Calculated properties

bare Cu(111), TiBr4 adsorbed on a full inhibitor layer of aniline (bound by aniline → C6H6N* + ½ H2; 5.4 per nm²), 1.48 nm² cell, gas at 10 Pa
functional: transition-state theory on optB88-vdW//r2SCAN+rVV10
remark: not checked against measurements; with estimated vibrations
lg θeq for molecular adsorption at 400 °C, with no reactions considered: -9.7

TiN (100), bare, reaction C2F3O2* + H2 → CF3COOH + H* at a full inhibitor layer of CF3COOH (bound by CF3COOH → C2O2F3* + ½ H2; 5.6 per nm²), 1.78 nm² supercell
functional: rev-vdW-DF2//r2SCAN+rVV10
remark: r2SCAN+rVV10 missed its lab check on layers' densities and losses
ΔE_rxn (separated reactants → adsorbed products): 1.58 eV
reaction energy between isolated reactants and isolated products: 2.64 eV
energy required to desorb the gaseous product: 1.06 eV

amorphous HfO2 with 6.7 OH per nm², reaction Hf(NEtMe)4 → HfC12H32N4(H)* (in which the surface's O-H bond parts, with what it took from the surface in brackets; Hf(NEtMe)4 = tetrakis(ethylmethylamido)hafnium) at a full inhibitor layer of trimethoxy(propyl)silane (bound by Si(nPr)(OMe)3 + H* → SiC5H13O2* + CH4O; 2.5 per nm²), less one molecule per cell,, 1.19 nm² cell, gas at 10 Pa
functional: transition-state theory on HSE06-D3(BJ)//r2SCAN+rVV10
remark: not checked against measurements; crowded by its periodic images; one patch of a glass that a learned potential made; with estimated vibrations
Arrhenius activation energy at 250 °C, relative to the adsorbed state: 0.45 eV
log10 of the forward rate per site in s⁻¹ at 250 °C, ignoring the reverse reaction: -0.4

bare W(110) slab, reaction SiH(NMe2)3 → Si(NMe2)3* + H* (SiH(NMe2)3 = tris(dimethylamino)silane) at a full inhibitor layer of aniline (bound by aniline → C6H6N* + ½ H2; 2.7 per nm²), less one molecule per cell,, 10 Pa gas pressure, 1.48 nm² cell
functional: transition-state theory on rev-vdW-DF2//r2SCAN+rVV10
remark: not checked against measurements; assumes that the H is carried off; with estimated vibrations
log10 of the site-normalized net reaction rate in s⁻¹ at 150 °C, with competing channels neglected: 0.0
log10 of the site-normalized net reaction rate in s⁻¹ at 250 °C, with competing channels neglected: -0.8
log10 of the site-normalized net reaction rate in s⁻¹ at 350 °C, with competing channels neglected: -1.3

a-SiO2 (4.1 OH/nm²), reaction O-H* + Ru(acac)3 → O-Ru(acac)2* + Hacac (Ru(acac)3 = tris(acetylacetonato)ruthenium) at a full inhibitor layer of acetic acid (bound by AcOH + OH* → C2H3O2* + H2O; 3.4 per nm²), less one molecule per cell,, 10 Pa gas pressure, 1.45 nm² cell
functional: transition-state theory on HSE06-D3(BJ)//r2SCAN+rVV10
remark: not checked against measurements; from a constrained structure, not a true saddle; one patch of a glass that a learned potential made; the slab has a lower form; the top may be a constrained point on the way into the layer; with estimated vibrations
base-10 logarithm of the reactive sticking coefficient, 250 °C: -14.6

bare Ru(0001) slab, reaction [C4H6O2]H* + RuO4 → [C4H6O2]ORuO2(OH)* at a full inhibitor layer of butanoic acid (bound by nPrCOOH → C4H7O2* + ½ H2; 6.3 per nm²), less one molecule per cell,, 10 Pa gas pressure, 1.57 nm² cell
functional: transition-state theory on r2SCAN+rVV10
remark: not checked against measurements; an unconfirmed saddle; the adsorbed precursor is ionized, so this holds only at about one per cell; with estimated vibrations
log10 of the site-normalized net reaction rate in s⁻¹ at 150 °C, with competing channels neglected: -7.9
log10 of the site-normalized net reaction rate in s⁻¹ at 250 °C, with competing channels neglected: -6.4
log10 of the site-normalized net reaction rate in s⁻¹ at 350 °C, with competing channels neglected: -5.4